| Crystal | System | Method | Remark | Charge state stable throughout the band gap of amorphous InGaZnO4 [e] |
|---|---|---|---|---|
| an O vacancy with added F near the interface of amorphous SiO2 on amorphous InGaZnO4 | 3.3 Å into the amorphous InGaZnO4 from interface 1 | HSE06 hybrid DFT | one site in one model; shallow levels aren't counted | 1 |
| an O vacancy near the interface of amorphous Al2O3 on amorphous InGaZnO4 | 2.0 Å into the amorphous Al2O3 from interface 1 | HISS | one site in one model; shallow levels aren't counted; a lower structure may be missing | 2 |
| oxygen vacancy near the a-HfO2/a-InGaZnO4 interface | z = 4.0 Å into a-InGaZnO4 (z = 0 at interface 1), bonding neighbors: 3 Ga | HSE06 hybrid DFT | one site in one model; shallow levels aren't counted; includes a wider rearrangement of the stack; a lower structure may be missing | 2 |